DFT results

At the rev-vdW-DF2 level, interstitial N in the Mo(100) subsurface (N coverage 5.0 atoms/nm² (4 per cell), most weakly bound atom at its most stable subsurface site within 2.15 Å of the surface, the rest staying adsorbed) shows a height of N above the clean surface's top atoms of -1.35 Å, a distance from N to the nearest Mo of 1.96 Å, a distance from N to the nearest other N of the layer of 3.98 Å and a Bader charge of N of -1.47 e. At the rev-vdW-DF2 level, Al/Ni-terminated NiAl(110) with N in a subsurface interstitial position (N coverage 5.7 atoms/nm² (4 per cell), most weakly bound atom at its most stable site 2.15–4.3 Å below the surface, the rest staying adsorbed) shows a height of N above the clean surface's top atoms of -2.20 Å, a distance from N to the nearest Ni of 1.89 Å, a distance from N to the nearest Al of 1.90 Å, a distance from N to the nearest other N of the layer of 3.16 Å and a Bader charge of N of -1.99 e. At the rev-vdW-DF2 level, N absorbed interstitially just under the Al-terminated Al₃Ta(110) surface (energetically most favourable site 2.15–5 Å into the slab, at 1.4 N atoms per square nanometre) shows a height of N above the clean surface's top atoms of -3.91 Å, a distance from N to the nearest Al of 1.98 Å, a distance from N to the nearest Ta of 2.09 Å and a Bader charge of N of -2.52 e. According to rev-vdW-DF2, atomic N on the Ru(10-11) surface (1.5 N atoms/nm², most stable site) has a height of N above the clean surface's top atoms of 0.68 Å, a distance from N to the nearest Ru of 2.02 Å and a Bader charge of N of -0.92 e. According to rev-vdW-DF2, subsurface interstitial N under the stepped Rh(211) surface (the most weakly bound atom of an adsorbed layer of 9.9 N atoms/nm² (7 per cell), with the others left on the surface, most stable site up to 2.15 Å deep) (remark: a whole plane shifted sideways, so it may depend on the slab's size) has a height of N above the clean surface's top atoms of -1.62 Å, a distance from N to the nearest Rh of 1.93 Å, a distance from N to the nearest other N of the layer of 2.75 Å and a Bader charge of N of -0.70 e. At the rev-vdW-DF2 level, the transition-state structure for N diffusing into ScSi(010) (Sc termination) (axes c < a < b, the most weakly bound atom of an adsorbed layer of 5.2 N atoms/nm² (3 per cell), with the others left on the surface, between its most stable site on the surface and that up to 2.15 Å deep) shows a height of N above the clean surface's top atoms of -0.85 Å, a distance from N to the nearest Si of 1.73 Å, a distance from N to the nearest Sc of 2.04 Å, a distance from N to the nearest other N of the layer of 2.69 Å and a Bader charge of N of -1.88 e. According to rev-vdW-DF2, subsurface N interstitial in Si-terminated C49-TiSi₂(021) (axes a < c < b, the most weakly bound atom of an adsorbed layer of 4.9 N atoms/nm² (4 per cell), with the others left on the surface, most stable site 2.37 to 4.73 Å deep) (remark: the real surface would probably be partly covered by its own adatoms) has a height of N above the clean surface's top atoms of -4.26 Å, a distance from N to the nearest Si of 1.85 Å, a distance from N to the nearest Ti of 2.01 Å, a distance from N to the nearest other N of the layer of 4.81 Å and a Bader charge of N of -2.19 e.